{"compound": "SrIrIn3", "space_group": "Imma", "method": "r2SCAN meta-GGA", "electric field gradient V_zz at Sr [×10²¹ V/m²]": 2.18, "asymmetry parameter η of the Sr EFG tensor": 0.83, "modulus of the strontium nuclear quadrupole coupling e²Qq/h [MHz]": 16.1, "highest pure quadrupole resonance frequency of strontium [MHz]": 2.53}